[DFT (PBEsol)] individual Ag adatom on Rh(111) at +3% (tensile) in-plane biaxial strain (remark: the same calculation in r2SCAN+rVV10 missed its lab check on metal adatoms): adsorption energy relative to the free atom (negative = bound) = -2.824 eV